DFT results

Task: estimate the HSE06 hybrid DFT result for platinum incorporated on the aluminum sublattice in CuAu-ordered Ga0.5Al0.5As (ordered alloy).
Answer: distance from the Pt atom to its nearest neighbour, As (charge -2) 2.42 Å and displacement of the Pt atom from the lattice site (charge -2) 0.08 Å